{"compound": "cubic ordered ZnS₀.₂₅Se₀.₇₅", "space_group": "No. 215", "method": "BLYP", "computed largest energy gap near the Fermi level [eV]": 1.445, "computed energy gap between occupied and unoccupied states [eV]": 1.445}
{"compound": "rock-salt strontium oxide", "method": "B1WC", "computed largest energy gap near the Fermi level [eV]": 4.564, "computed energy gap between occupied and unoccupied states [eV]": 4.564, "observed": "band gap = 6.0 eV (NaCl type, approximate)"}
{"compound": "Zn4HfSnO8", "space_group": "P2/m", "system": "neutral O vacancy (next to 1 Hf and 2 Zn), 28-atom cell", "method": "DFT-PBEsol", "computed largest energy gap near the Fermi level [eV]": 0.948, "computed energy gap between occupied and unoccupied states [eV]": 0.948}
{"compound": "CaPb4S5", "space_group": "I4/m", "system": "Sb substituting for Pb, 1 in 12", "method": "DFT-HSE06", "computed largest energy gap near the Fermi level [eV]": 1.458, "computed energy gap between occupied and unoccupied states [eV]": 0.000}
{"compound": "cadmium tin phosphide chalcopyrite", "method": "DFT-HSE06", "computed largest energy gap near the Fermi level [eV]": 1.245, "computed energy gap between occupied and unoccupied states [eV]": 1.245, "observed": "band gap = 1.17 eV (chalcopyrite, 298 K, direct)"}
{"compound": "rhombohedral ordered Ga₀.₅Al₀.₅N", "space_group": "No. 160", "method": "DFT-HSE06", "computed largest energy gap near the Fermi level [eV]": 3.898, "computed energy gap between occupied and unoccupied states [eV]": 3.898}
{"compound": "CuC2NH2Br", "system": "Te substituting for Br in a sheet, 16.7% Te", "method": "DFT-r2SCAN", "computed largest energy gap near the Fermi level [eV]": 0.925, "computed energy gap between occupied and unoccupied states [eV]": 0.176}
{"compound": "rhombohedral BeCd₃S₂Te₂", "space_group": "No. 160", "system": "neutral vacant Be site, 32-atom cell", "method": "DFT-HSE06", "computed largest energy gap near the Fermi level [eV]": 0.481, "computed energy gap between occupied and unoccupied states [eV]": 0.000, "largest local spin magnetic moment μ_spin [Bohr magnetons]": 0.260}
{"compound": "Cd2Zn4S3Se3", "space_group": "Pm", "method": "DD-r2SCANH", "computed largest energy gap near the Fermi level [eV]": 2.647, "computed energy gap between occupied and unoccupied states [eV]": 2.647}
{"compound": "tetragonal ordered RbCl₀.₇₅Br₀.₂₅", "space_group": "No. 139", "method": "DFT (LDA)", "computed largest energy gap near the Fermi level [eV]": 4.208, "computed energy gap between occupied and unoccupied states [eV]": 4.208}
{"compound": "monoclinic CaV₂O₆ (calcium metavanadate)", "space_group": "No. 12", "system": "Sn-for-vanadium substitution, 1 in 6", "method": "MGGAC", "computed largest energy gap near the Fermi level [eV]": 1.633, "computed energy gap between occupied and unoccupied states [eV]": 1.472}
{"compound": "monoclinic CaMgTaN₃", "space_group": "No. 11", "system": "neutral H at an interstitial site, 24-atom cell", "method": "DFT-HSE06", "computed largest energy gap near the Fermi level [eV]": 1.678, "computed energy gap between occupied and unoccupied states [eV]": 0.000}